Simulation summary

one Fe atom adsorbed on Si(111) with each topmost Si atom capped by a single Cl; r2SCAN+rVV10 (remark: this method missed its lab check on metal adatoms; the adatom is metastable, as it's lower once it enters or rearranges the surface); energy of adsorption from the free atom (negative for stable adsorption): -2.877 eV
one Co atom adsorbed on the Cu(110) slab with an applied equibiaxial tensile strain of 3%; r2SCAN+rVV10 (remark: this method missed its lab check on metal adatoms; the adatom is metastable, as it's lower once it enters or rearranges the surface); energy of adsorption from the free atom (negative for stable adsorption): -3.811 eV
Ge/W2N(001) (single adatom, clean surface, tetragonal β-Mo2N structure type); RPBE (remark: not checked against measurements; the surface is metastable, as it has a lower form); energy of adsorption from the free atom (negative for stable adsorption): -4.608 eV
a single W adatom on Ta(110) with Ti in a quarter of its top layer; RPBE (remark: the same calculation in r2SCAN+rVV10 missed its lab check on metal adatoms; the added element's arrangement is assumed); energy of adsorption from the free atom (negative for stable adsorption): -6.074 eV
a single Mg adatom on Al(100); RPBE (remark: the same calculation in r2SCAN+rVV10 missed its lab check on metal adatoms); energy of adsorption from the free atom (negative for stable adsorption): -1.095 eV